First-principles data

## α-cristobalite SiO2(101) at a single-silanol coverage of 4.9 groups/nm², etch step (*O)ZrF3 + HF(g) → *OH + ZrF4(g) (HF breaking the last Zr-O back bond; once the site has reacted with 2 HF; Zr in place of the reacting Si atom; the site also has a dative bond to *OH), 1.63 nm² surface cell
transition-state theory on r2SCAN+rVV10 results
remark: this method missed its lab check on barriers; the products lie above the transition state; the saddle may be that of another motion
log₁₀[r(1 Torr, 25 °C)/s⁻¹] for reaction from the gas phase (r per free site): 0.5
log₁₀[r(1 Torr, 250 °C)/s⁻¹] for reaction from the gas phase (r per free site): 1.1
log₁₀[r(1 Torr, 600 °C)/s⁻¹] for reaction from the gas phase (r per free site): 1.5
log10 of the elementary-step rate constant in s⁻¹ from the adsorbed state at T = 25 °C: 0.9
log10 of the elementary-step rate constant in s⁻¹ from the adsorbed state at T = 250 °C: 5.5
log10 of the elementary-step rate constant in s⁻¹ from the adsorbed state at T = 600 °C: 8.0